MoPO5 (C2/c), pressurized to 2 GPa
functional: HSE06
net magnetic moment: 0.14 μB per atom

SnS, sheet
functional: PBEsol
remark: doubtful
mean electron effective mass: 0.15 electron masses

Mg2ZrTiO6 (P4/mmm)
functional: AM05+U
volume: 12.5 Å³ per atom

FrAg3S2 (P-3m1)
functional: r2SCAN
elastic constant C13: 9.67 GPa
elastic constant C33: 10.06 GPa
elastic constant C44: 10.04 GPa
Poisson's ratio (Hill average): 0.263
longitudinal speed of sound in a polycrystal: 2.054 km/s
transverse speed of sound in a polycrystal: 1.165 km/s

Ag2MnF6 (C2/m)
functional: PBEsol
remark: without LO-TO splitting
highest zone-center phonon frequency: 548 cm⁻¹

CdNi2Br6 (P-31m)
functional: r²SCAN+rVV10
calculated band gap: 1.93 eV

NiPtCuAl3 (Pmm2)
functional: PET-OMat-S (machine-learned potential)
volume: 16.3 Å³ per atom

NdOI (P4/nmm)
functional: mBEEF
largest spin moment on one atom: 2.863 μB

Ba2TcSe4 (I4/mmm)
functional: SevenNet-l3i5 (machine-learned potential)
remark: doubtful: it relaxed to a cell whose proportions differ from the given one's by over 8%
shear modulus (Hill average): 12.03 GPa
Young's modulus (Hill average): 32.67 GPa
elastic constant C11: 60.95 GPa
elastic constant C12: 27.75 GPa
elastic constant C13: 21.44 GPa
elastic constant C33: 83.22 GPa

rocksaline MgWN2
functional: OFR2
hole mass (harmonic mean over directions): 0.380 m_e

PtLi (Pmmn), constrained to the PtPd lattice
functional: PBEsol
bulk modulus: 61 GPa

layered hexagonal MgMoN2, uniaxial strain ∥ [11-20]: +1%, transverse dimensions constant
functional: r2SCAN
hole mass (harmonic mean over directions): 0.413 m_e
energy relative to the unstrained cell: 1.579 meV/atom
uniaxial stress, positive in tension: 5.575 GPa

CrGeAl2 (I4/mmm), pressurized to 10 GPa
functional: PBEsol
change in volume: -7.459 %

HfZr2Pt4As4 (Pm)
functional: SevenNet-l3i5 (machine-learned potential)
shear modulus (Hill average): 30.18 GPa
Young's modulus (Hill average): 83.24 GPa
Poisson's ratio (Hill average): 0.379
longitudinal speed of sound in a polycrystal: 3.635 km/s
transverse speed of sound in a polycrystal: 1.604 km/s
elastic Debye temperature: 203.7 K

Ag2Sn2SiGeSe8 (C2)
functional: HSE06
density of states within about 0.4 eV of the Fermi level: 0.351 states/eV per atom

V4Pd (Fmmm), pressurized to 4 GPa
functional: HSE06
volume: 13.2 Å³ per atom

Mg2Zr3O8 (C2/m)
functional: SevenNet-l3i5 (machine-learned potential)
lowest optical phonon at the zone centre (negative if imaginary): 84.87 cm⁻¹

Sc2HfAs3 (I4/mmm)
functional: LAK
remark: doubtful: it includes the strain energy of another functional's geometry
formation energy: -1.26 eV per atom

TiAg2Al (P4/mmm)
functional: HSE06
density of states within about 0.2 eV of the Fermi level: 0.386 states/eV per atom
spin polarisation near the Fermi level: 8.79 %
shear modulus (Hill average): 42.20 GPa
Young's modulus (Hill average): 111.6 GPa
elastic constant C11: 167.8 GPa
elastic constant C12: 59.63 GPa

Sr2LaTaO6 (C2/m)
functional: HSE06
formation energy: -3.22 eV per atom

Ti5Co4Ag (P4/mmm)
functional: r2SCAN
remark: doubtful: it includes the strain energy of another functional's geometry
formation energy: -0.30 eV per atom

VFeGa (I4mm)
functional: HSE06
density of states within about 0.2 eV of the Fermi level: 0.281 states/eV per atom
mean Fermi velocity: 3.149 10⁵ m/s
shear modulus (Hill average): 74.11 GPa
Young's modulus (Hill average): 198.6 GPa
elastic constant C11: 370.9 GPa
elastic constant C12: 114.7 GPa

HfCo4Zn2Ge (P4/mmm)
functional: PBEsol
formation energy: -0.29 eV per atom

VGe2 (P6_222)
functional: PBEsol
volume: 14.2 Å³ per atom